{"compound": "GaAlSi4As2", "space_group": "P63mc", "method": "r²SCAN+rVV10", "B0 [GPa]": 86}